DFT results

Calculations on a surface Mg atom (bonded to 5 O, and to N of the adsorbate; 0.1 Å above the adsorbate-free surface's top heavy atom) beside intact adsorbed HNMe2 on bare MgO (100) substrate (adsorbate coverage of 0.71 per nm²) with r²SCAN ΔSCF on r²SCAN+rVV10 geometries (remark: its calibration, in a metal, may not carry over) yield a Mg 2p3/2 BE (vs. E$_{vac}$ of the adsorbate-free surface, one-point calibration to experiment) of 53.51 eV.